Calculated properties

According to r2SCAN+rVV10, P4/mbm Nb3B2(111) on Fm-3m YB12(111) (remark: the work of separation and contact potential missed their lab checks) has a work function of Nb₃B₂ minus that of YB₁₂ of -0.94 eV.
According to r2SCAN+rVV10, Pnnm PtGe2(101) on Fm-3m CoSi2(111) (remark: the work of separation and contact potential missed their lab checks) has a work function of PtGe₂ minus that of CoSi₂ of -0.63 eV.